| formula | symmetry | system | method | remark | result |
|---|---|---|---|---|---|
| tetragonal SrInN | P4/nmm, #129 | (100)-oriented surface, 5.8 Å film | GGA-PBEsol | - | surface formation energy 0.96 J m-2 |
| tetragonal La2Au4Al3Si | P-4m2, #115 | point defect Si_Au^{0} (site 1 of 3), 30-atom cell | r²SCAN | - | average DOS within approximately ±0.4 eV of the Fermi level 0.404 states/eV per atom |
| orthorhombic dicalcium cuprate | Immm, #71 | point defect Hf_Ca, 1 in 10 | r²SCAN | - | average DOS within approximately ±0.4 eV of the Fermi level 0.214 states/eV per atom |
| tetragonal RbMgSb | P4/nmm, #129 | (100)-oriented surface, 12.1 Å film | WC | - | calculated smallest direct gap 0.748 eV |
| RbGeO6I | P312 | (11-20) surface, 7.6 Å film | SevenNet-0 (machine-learned potential) | - | surface formation energy 0.66 J m-2 |
| MgCdSSe | Cm | (010) surface, 4.2 Å film | LDA | - | ionization energy 6.41 eV |
| tetragonal Mn3Co4Si | I4/mmm, #139 | point defect Ge_Si, 1 in 4 | r²SCAN+rVV10 | - | average DOS within approximately ±0.4 eV of the Fermi level 0.557 states/eV per atom; spin polarization around the Fermi energy 68.42 %; total magnetization of the cell 52 μ_B; maximum atom-resolved spin moment 3.204 μ_B |
| monoclinic AgH3NBr | P21/m, #11 | point defect C_N, 1 in 12 | r²SCAN | - | total magnetization of the cell 1 μ_B; maximum atom-resolved spin moment 0.139 μ_B |
| Sn3P2Se6 | P-3 | - | WC | - | volume per atom 26.4 Å3/atom |
| ε-indium monoselenide | - | point defect Rh_Se (site 1 of 2), 1 in 16 | LDA | doubtful | total magnetization of the cell 0.145 μ_B; maximum atom-resolved spin moment 0.013 μ_B |
| CdZn5O6 | C2/m | neutral O interstitial, 24-atom cell | HSE | - | maximum host-atom displacement Δr_max 0.553 Å |
| orthorhombic Pt2Cu5Ge | Pbam, #55 | (100)-oriented surface, 10.5 Å film | r²SCAN | - | surface formation energy 1.71 J m-2 |